Simulation summary

1. Y3Cu2AgAl3 in P-6: r2SCAN volume 19.8 A^3/atom
2. TlCrO2Cl2 in Pmm2, Co substituting for Cr, 1 in 4: r2SCAN+rVV10 cell parameter a 3.425 Å, cell length b 3.888 Å, lattice parameter c 8.146 Å, average distance from the dopant site to its 4 nearest neighbors 2.145 Å, atomic volume change ΔΩ/Ω_0 -0.391 %
3. ε-Fe₅Al₈, substitutional Sn impurity at the Al site (Sn_Al) (11-fold site), 1 in every 16 substituted: HSEsol density of states N(E) averaged over approximately E_F ± 0.4 eV 0.303 states/eV per atom, spin polarization P close to the Fermi level -12.95 %, net spin magnetisation per cell 21.01 μ_B, maximum local spin moment 2.803 μ_B
4. CaZn (112̄0) surface in No. 166, film thickness 10.9 Å: LDA WF 3.41 eV
5. Ba₂Au₄AgSi₃ in No. 115, neutral Ag on the Au site (Ag_Au) (site 2 of 3), 30-atom supercell: HSE06 density of states N(E) averaged over approximately E_F ± 0.4 eV 0.333 states/eV per atom
6. CaZrAsPO₈ in No. 8: PBEsol volume 13.7 A^3/atom
7. inverse perovskite Ca₃TlN: LDA density of states N(E) averaged over approximately E_F ± 0.4 eV 0.702 states/eV per atom
8. Mo₃S₃SeTe₂ in No. 8, sheet, 2-layer slab: HSE06+D3 (remark: doubtful) conduction-band effective mass 0.67 m_e
9. LaLu2NiAl3Ge2 in Amm2: PBEsol density of states N(E) averaged over approximately E_F ± 0.4 eV 0.442 states/eV per atom, mixing energy relative to Lu₃NiAl₃Ge₂ and La₃NiAl₃Ge₂ in the P6̄2m structure 14.50 meV/atom
10. Zn₄Si₃GeO₁₂ in No. 8: r2SCAN crystallographic density D_x 4.039 g/cm3, mean nearest-neighbour (NN) spacing 1.709 Å, cell parameter a 13.46 Å, cell length b 5.537 Å, lattice parameter c 9.501 Å, β (conventional cell) 134.8 °
11. NbMoSe₂Te₂ in No. 187, neutral Mo on the Te site (Mo_Te), 24-atom supercell: r2SCAN+rVV10 mean outward displacement of first-shell atoms from the defect site -0.186 Å, maximum change in position of a host atom 0.187 Å
12. NbPd in No. 12: HSE06 density of states N(E) averaged over approximately E_F ± 0.2 eV 0.520 states/eV per atom, average electron speed at the Fermi level 5.313 10⁵ m/s
13. Ta₂CrB₆ in No. 191, neutral Cr monovacancy (V_Cr), 36-atom supercell, elemental reference states: PBEsol defect formation enthalpy ΔH_f 0.50 eV
14. Sr₃TaTi₂O₉ in No. 164, neutral Ta on the Sr site (Ta_Sr) (site 1 of 2), 45-atom supercell: rev-vdW-DF2 density of states N(E) averaged over approximately E_F ± 0.4 eV 0.233 states/eV per atom
15. ordered Sc₀.₅Al₀.₅N in No. 160, substitutional S impurity at the N site (S_N) (next to 4 Sc), 1 in every 16 substituted: HSE06 theoretical largest E_g near the Fermi energy 2.017 eV, theoretical HOMO-LUMO gap 1.212 eV, net spin magnetisation per cell 1 μ_B, maximum local spin moment 0.105 μ_B
16. Hf₅Si₃ in No. 193, substitutional In impurity at the Si site (In_Si), 1 in every 12 substituted: mBEEF density of states N(E) averaged over approximately E_F ± 0.4 eV 0.462 states/eV per atom